Formula & Space group & System & Functional & Remark & Result & lab value \\
\hline
monoclinic In₅Ga₂As₃Sb₄ & Cm, no. 8 & germanium at the gallium position (Ge_Ga) (next to 1 As and 3 Sb), 1 in 6 & SCAN+rVV10 & doubtful: it includes the strain energy of another functional's geometry & ΔE_sub 0.82 eV & - \\
Co8Pt3 & C2/m & - & PBEsol & - & atomic volume 11.8 Å³/atom & - \\
Mn3Co3Si2 & R3m & (11-20) surface, 7.9 Å film & LDA & - & density of electronic states g(E) within roughly 0.2 eV on either side of the Fermi level 0.826 states/eV per atom; electron spin polarization in an energy window around EF -14.80 %; highest spin moment of any atom 4.009 μ_B & - \\
GdBiS3 & Cm & - & r2SCAN & - & net magnetic moment μ 1.40 Bohr magnetons per atom & - \\
triclinic LiCl₂ & P1̄, no. 2 & (100) facet, 17.5 Å film & r2SCAN & - & calculated energy band gap 3.03 eV & - \\
BiTaO4 & P-1 & Li substituting for Bi (site 2 of 2), 1 in 4 & DD-RSH-CAM & - & calculated HOMO-LUMO gap 2.465 eV & - \\
AuCoO2 & R-3m & (11-20) surface, 12.9 Å film & HISS & doubtful: it includes the strain energy of another functional's geometry & surface energy 1.25 J/m² & - \\
tetragonal SrIr₂In₂ & I4/mmm, no. 139 & cadmium at the indium position (Cd_In), 1 in 10 & r2SCAN & - & ΔE_sub 0.60 eV & - \\
WMoRh2Co4 & Amm2 & neutral W vacancy, 32-atom cell, from the pure elements & r2SCAN & - & ΔEf 3.09 eV & - \\
tetragonal Ti₃CN₂ & P4/nmm, no. 129 & (100) facet, 9.0 Å film & HSE12s & - & density of electronic states g(E) within roughly 0.2 eV on either side of the Fermi level 0.322 states/eV per atom & - \\
tetragonal dicobalt boride & I4/mcm, no. 140 & - & PBEsol+DMFT & - & maximum long-time d-shell magnetic moment in the paramagnetic phase 0.425 μ_B; largest instantaneous d-electron local moment 1.482 μ_B & - \\
tetragonal Mn₃SiC & I4/mcm, no. 140 & - & r2SCAN & - & net magnetic moment μ 1.44 Bohr magnetons per atom & - \\
monoclinic ordered Zr₀.₅Ti₀.₅Se₂ & P2/m, no. 10 & aluminum at the titanium position (Al_Ti), 1 in 4 & HSE06+D3(BJ) & - & density of electronic states g(E) within roughly 0.4 eV on either side of the Fermi level 0.181 states/eV per atom & - \\
V₂IrC & - & thin (112̄0)-oriented layer, about 7 Å thick (on the ordered crystal's own axes) & PBEsol+DMFT & - & maximum long-time d-shell magnetic moment in the paramagnetic phase 0.344 μ_B; largest instantaneous d-electron local moment 1.869 μ_B; quasiparticle mass enhancement factor m*/mb 1.215 & - \\
tetragonal Ti₂WRh & P4/mmm, no. 123 & (110) facet, 4.4 Å film & r²SCAN+rVV10 & - & density of electronic states g(E) within roughly 0.2 eV on either side of the Fermi level 1.360 states/eV per atom & - \\
trigonal Pd₇Au₂ & P3̄1m, no. 162 & neutral gold-on-palladium antisite defect (Au_Pd) (next to 2 Au and 10 Pd), 27-atom cell, Au-rich & r2SCAN & - & ΔEf -0.25 eV & - \\
fluorite-type PtSn2 & Fm-3m & Lu substituting for Sn, 1 in 16 & r²SCAN+SOC & - & ΔE_sub -2.16 eV & - \\
orthorhombic CsRbTe₃ & Cmc2₁, no. 36 & - & HSE12 & - & calculated lowest direct band-gap energy E_dir 1.643 eV & - \\
Mg2AuIn & P4/mmm & neutral B interstitial, 32-atom cell, from the pure elements & PBEsol & - & ΔEf 2.18 eV & - \\
Ag3Sn4 & C2/m & (001) surface, 11.1 Å film & PBEsol & - & surface energy 0.68 J/m² & - \\
orthorhombic RbH₂OF & Pnma, no. 62 & (010) facet, 6.2 Å film & PBEsol & - & distance between the top and bottom atomic planes of the slab 4.619 Å; minimum distance between any two atoms 0.997 Å & - \\
tetragonal La₁₂Y₃Sc & P4/mmm, no. 123 & - & r2SCAN & - & lattice parameter a 5.214 Å; unit cell dimension c 20.96 Å & - \\
A15 Cr₃Ge & - & gold at the chromium position (Au_Cr), 1 in 24 & r2SCAN & - & ΔE_sub 2.63 eV & - \\
monoclinic Hf₂ZrTiN₄ & C2/m, no. 12 & (010) facet, 7.9 Å film & PBEsol & - & surface energy 3.00 J/m² & - \\
cubic VIrCoAl & F4̄3m, no. 216 & (110) facet, 4.2 Å film & SevenNet-0 (machine-learned potential) & - & surface energy 1.96 J/m² & - \\
Fr2Zn2Te3 & C2/m & (010) surface, 6.7 Å film & HSE06 & doubtful: the cell's symmetry or starting geometry may have kept it from a lower structure & calculated energy band gap 2.16 eV & - \\
tetragonal Mg₄VO₅ & I4/m, no. 87 & (001) facet, 4.2 Å film & HSE06 & not the ground state & highest spin moment of any atom 2.408 μ_B & - \\
InAs & P42/mnm & (001) surface, 4.3 Å film & HSE06 & - & calculated lowest direct band-gap energy E_dir 2.351 eV & bulk InAs (zinc blende, F-43m): band gap = 0.36 eV \\
tetragonal Ti₂RuAu & P4/mmm, no. 123 & (110) facet, 10.7 Å film & HSE06 & - & E_vac − EF 4.37 eV & - \\
CdHg3Se2Te2 & R3m & (11-20) surface, 8.9 Å film & PBEsol & - & surface energy 0.18 J/m² & - \\
orthorhombic Zr₃AlO & Cmcm, no. 63 & - & PET-OMat-S (machine-learned potential) & - & isotropic shear modulus μ (Hill approximation) 78.95 GPa; isotropic Young's modulus in the Voigt–Reuss–Hill (VRH) scheme 196.4 GPa; Poisson's ratio (Voigt–Reuss–Hill average) 0.244; longitudinal sound speed in the polycrystalline material 6.202 km s⁻¹; polycrystalline transverse sound velocity 3.609 km s⁻¹; θD^el 460.5 K & - \\
VW5Mo6 & Immm & - & PET-OMAD-S (machine-learned potential) & - & isotropic shear modulus μ (Hill approximation) 104.0 GPa; isotropic Young's modulus in the Voigt–Reuss–Hill (VRH) scheme 276.4 GPa; Poisson's ratio (Voigt–Reuss–Hill average) 0.329; longitudinal sound speed in the polycrystalline material 5.398 km s⁻¹; polycrystalline transverse sound velocity 2.727 km s⁻¹; θD^el 366.7 K & - \\